DFT results

Mo3SSe3Te2, neutral Se vacancy (site 2 of 3) in a sheet, 27-atom cell
functional: HSE06@PBE
remark: doubtful
electron affinity χ: 3.80 eV

trigonal ordered Cd0.5Zn0.5Te (space group P3m1, #156), (11-20) facet, 9.0 Å thick
functional: HSE06@PBE
electron affinity χ: 3.46 eV